Simulation summary

| Compound | Space group | System | Method | Remark | Result |
|---|---|---|---|---|---|
| As2 Cs1 K1 Mg2 | #99 | - | vdW-DF2 | - | conduction-band effective mass 0.11 m_e |
| MgTe | R-3m | +2% uniaxial strain along [11-20], other dimensions held | rVV10 | without LO-TO splitting | highest-frequency Γ mode without LO–TO splitting 237 1/cm |
| Sr4AsSbBr2 | P2/m | - | DFT-HSE06 | - | formation energy -1.69 eV per atom |
| Al3 Cu1 Pt2 | #123 | - | DFT-PBEsol | - | average volume per atom 13.9 Å^3/atom |